Computed values

rhombohedral PdAu (space group R-3m), (10-10) face, t_film = 4.1 Å by DFT-PBEsol → workfunction 5.4 eV
tetragonal ordered Hf0.5Zr0.5N (space group P4/mmm), (110) face, t_film = 9.1 Å by DFT-PBEsol → workfunction 2.2 eV
MoGaSi (space group P3212), (0001) surface, 11.0 Å film by DFT-PBE → workfunction 4.1 eV
orthorhombic Ag2PdSn (space group Pmmn), (100) face, t_film = 9.2 Å by DFT-PBE → workfunction 4.6 eV
PdNi, (100) film, about 13 Å thick ({111} on the underlying cubic axes) by vdW-DF-C09 → workfunction 5.1 eV
trigonal ScInSe3 (space group P3m1), sheet, 3 ML by PBE+D3(BJ) (remark: doubtful) → workfunction 3.6 eV
W2Mo5, (0001) film, ~13 Å slab cut parallel to {111} of the cubic parent structure, with Re occupying the outermost Mo sites by DFT-PBEsol → workfunction 4.5 eV
monoclinic Nb3Mo4 (space group C2/m), (110) face, t_film = 9.2 Å by DFT-r2SCAN → workfunction 3.7 eV